Computed values

Crystal; Case; Theory; Remark; Adsorption energy (negative if bound) [eV]
bis(hexafluoroacetylacetonato)palladium adsorbed on α-cristobalite SiO2(101) with 4.9 single silanols per nm²; coverage 0.61 per nm², intact; RPBE-D3//r2SCAN+rVV10; the same calculation in r2SCAN+rVV10 missed its lab check; -0.82
BF₃ adsorbed on Si(111)-(1×1)-H with monolayer H termination of the top Si atoms; coverage 0.87 per nm², intact; HSE06-D3//r2SCAN+rVV10; not checked against measurements; -0.16